Q: What does r2SCAN give for SrGa3(BO3)4 (R32, rhombohedral)?
A: The electrons per atom (filled shells, O 2p) is 4.9 and the band centre from the Fermi level (filled shells, O 2p) is -2.84 eV.

Q: What does r2SCAN+rVV10 give for ordered W0.5Mo0.5Te0.5Se1.5 (P3m1, trigonal)?
A: The mean Bader basin volume (W) is 14.6 Å³, the mean Bader basin volume (Mo) is 14.7 Å³, the mean Bader basin volume (Te) is 28.0 Å³ and the mean Bader basin volume (Se) is 24.6 Å³.